Computed values

Cu1 Pt9 Sn2 (P4/mmm, tetragonal) by r2SCAN → occupation n_5p per Sn atom 2.5, band center ε_5p − E<sub>F</sub> of occupied Sn states -5.23 eV